Calculated properties

formula  symmetry  case  theory  remark  result  measured
L12 Cu3Al  -  -  DFT-r2SCAN  -  formation energy from the elements -0.19 eV per atom  Cu3Al (phase not stated): formation enthalpy -16.8 kcal/mol (298 K)
Ba2MgSe3  Immm  -  DFT-PBEsol  -  atomic volume 30.2 Å³ per atom  -
Ir4In4AlB  C2/m  -  vdW-DF-cx  -  atomic volume 16.9 Å³ per atom  -
CdSe  #160  -2% uniaxial strain along [1-100]  DFT-r2SCAN  without LO-TO splitting  highest optical phonon frequency at Γ 199 cm⁻¹  -
3R-TaS2  -  -2% biaxial strain in the (0001) plane  rVV10  -  lowest zone-center optical phonon frequency (negative if imaginary) 223.4 cm⁻¹  -
LaWF6  Fm-3m  -  SevenNet-0 (machine-learned potential)  -  atomic volume 21.8 Å³ per atom  -
Mg2LiGaS4  I-42m  -  DFT-PBEsol  -  lowest zone-center optical phonon frequency (negative if imaginary) 114.4 cm⁻¹; direction-averaged optical dielectric constant 4.506; long-wavelength refractive index n_∞ averaged over polarisation directions 2.123; double refraction (n_e − n_o) 0.035  -
CoPdNi2  #160  +2.4% biaxial strain in the (0001) plane, other dimensions held  EAM (force field)  -  lowest zone-center optical phonon frequency (negative if imaginary) 65.44 cm⁻¹  -